Q: What does PW91 give for 4H-SiC (relaxed from P63mc) (remark: doubtful: it includes the strain energy of another functional's geometry)?
A: The relative energy vs. the P3m1 polymorph is -0.19 meV atom⁻¹.